Calculations on Y_W–H_ad complex in free-standing monolayer 2H-WS2 with rev-vdW-DF2 (remark: the same atoms are lower as another defect; not checked against measurements) yield a pair binding energy (energy released on pairing) for neutral defects of 1.59 eV.